{"formula": "Y-Sc-Cu compound YScCu", "sg": "P4/nmm", "case": "(100) surface, 11.1 Å slab", "xc": "r2SCAN", "density of states within about 0.2 eV of the Fermi level [states/eV per atom]": 1.070}
{"formula": "CaZnPH", "sg": "P63mc", "case": "neutral H vacancy, 32-atom cell", "xc": "r2SCAN", "calculated widest gap near the Fermi level [eV]": 0.352, "calculated gap between filled and empty levels [eV]": 0.220}
{"formula": "Sc-Pd-Ga compound Sc4PdGa3", "sg": "P4/mmm", "case": "(110) surface, 9.4 Å slab", "xc": "r2SCAN", "mean distance to the nearest neighbour [Å]": 2.824, "distance between the film's outermost nuclei [Å]": 7.273, "shortest distance between two atoms [Å]": 2.636}
{"formula": "AlBP2", "sg": "Pmn21", "case": "(100) surface, 8.6 Å slab", "xc": "HSE06", "ionization energy [eV]": 5.79}
{"formula": "Cd7S6Se", "sg": "R3m", "case": "In substituting for Cd (site 1 of 7), 1 in 21", "xc": "AM05", "calculated widest gap near the Fermi level [eV]": 0.598, "calculated gap between filled and empty levels [eV]": 0.000}
{"formula": "ordered Ga0.5Al0.5As", "sg": "P1", "case": "Ge on the As site (site 1 of 6), 1-in-12 replacement", "xc": "LDA", "remark": "doubtful: it includes the strain energy of another functional's geometry", "substitution energy [eV]": 1.53}
{"formula": "ordered In0.2Ga0.8As0.4Sb0.6", "sg": "I-4m2", "xc": "MACE-MPA-0 (machine-learned potential)", "bulk modulus [GPa]": 48}
{"formula": "Ir-Ga-Al compound IrGaAl4", "sg": "I41/amd", "case": "(010) surface, 4.2 Å slab", "xc": "PBEsol", "work function [eV]": 4.37}